First-principles data

| compound | symmetry | case | theory | result |
|---|---|---|---|---|
| MnFeB2 | Pmc21 | - | r²SCAN | atomic volume 8 A^3/atom |
| TiOBr | Pmmn, orthorhombic | - | r²SCAN | reflectance difference between polarizations at 633 nm 54 points |
| RaIn2P2 | P63/mmc | - | r2SCAN+rVV10 | atomic volume 29 A^3/atom |
| SrZnOSe | P63mc, hexagonal | temperature: 600, bands: hse06, carriers: holes, doping: 19 | r2SCAN's bands fitted to HSE06's (without spin-orbit coupling) | HSE06 energy gap Eg of the underlying band structure 3.26 eV |
| CaW2B6 | Immm, orthorhombic | - | r²SCAN | magnetic moment per atom 0.0 Bohr magnetons per atom |
| TeSe5 | C2, monoclinic | - | r2SCAN with independent particles and HSE06's gap, at long wavelengths | long-wavelength birefringence in the independent-particle approximation 0.946; independent-particle refractive index in the long-wavelength limit 4.33 |
| Li2CuSn2 | I41/amd, tetragonal | (100)-oriented surface | r2SCAN+rVV10 | vacuum work function 4.1 eV |
| SrIn2P2 | P63/mmc, hexagonal | - | r²SCAN | magnetic moment per atom 0.0 Bohr magnetons per atom |
| Mg3In2Se6 | R3, rhombohedral | (01-12)-oriented surface | r²SCAN | γ_surf 0.5 J/m2 |
| HgCd4Se5 | R3m | - | r2SCAN+rVV10 | density ρ 6.09 g/cm3; decomposition energy (negative if stable) 7 meV atom⁻¹; cohesive energy per atom 2.58 eV/atom |
| Cs2CdSnTe4 | I-4, tetragonal | (101)-oriented surface | r²SCAN | γ_surf 0.2 J/m2 |
| BaNd2CuO5 | P4/mbm | - | r²SCAN | density ρ 7.19 g/cm3; decomposition energy (negative if stable) -25 meV atom⁻¹ |